First-principles data

When KHf2N3 (space group I4/mmm) (temperature: 300) is calculated with DFT (r2SCAN), the lattice thermal conductivity in its best direction at 300 K by the Boltzmann equation in r2SCAN is 29.86 W/(m K), the mean lattice thermal conductivity with one isotope of each element at 300 K by the Boltzmann equation in r2SCAN is 28.66 W/(m K), the share of the heat-carrying phonons' scattering that is by four-phonon collisions at 300 K by the Boltzmann equation in r2SCAN is 4.0 %, the free path beyond which half of the heat is carried at 300 K by the Boltzmann equation in r2SCAN is 85.2 nm, the lattice thermal conductivity along a at 300 K by the Boltzmann equation in r2SCAN is 27.43 W/(m K) and the lattice thermal conductivity along b at 300 K by the Boltzmann equation in r2SCAN is 27.43 W/(m K). When trigonal TlSc8Se3S9 (space group P-3m1, no. 164) (temperature: 300) is calculated with DFT (r2SCAN) (remark: without scattering by electrons; metallic, and in good metals electrons carry most of the heat; the lattice part leaves out scattering by electrons, so may be too high), the lattice thermal conductivity in its best direction at 300 K by the Boltzmann equation in r2SCAN is 2.44 W/(m K), the mean lattice thermal conductivity with one isotope of each element at 300 K by the Boltzmann equation in r2SCAN is 1.75 W/(m K), the lattice thermal conductivity along a at 300 K by the Boltzmann equation in r2SCAN is 2.44 W/(m K), the lattice thermal conductivity along b at 300 K by the Boltzmann equation in r2SCAN is 2.44 W/(m K) and the lattice thermal conductivity along c at 300 K by the Boltzmann equation in r2SCAN is 0.32 W/(m K). We ran DFT (r2SCAN) on B2 ScAl (space group Pm-3m, no. 221) (temperature: 300) (remark: without scattering by electrons; metallic, and in good metals electrons carry most of the heat; the lattice part leaves out scattering by electrons, so may be too high) and found that its lattice thermal conductivity in its best direction at 300 K by the Boltzmann equation in r2SCAN is 15.47 W/(m K), its mean lattice thermal conductivity with one isotope of each element at 300 K by the Boltzmann equation in r2SCAN is 15.47 W/(m K), its lattice thermal conductivity along a at 300 K by the Boltzmann equation in r2SCAN is 15.47 W/(m K), its lattice thermal conductivity along b at 300 K by the Boltzmann equation in r2SCAN is 15.47 W/(m K) and its lattice thermal conductivity along c at 300 K by the Boltzmann equation in r2SCAN is 15.47 W/(m K).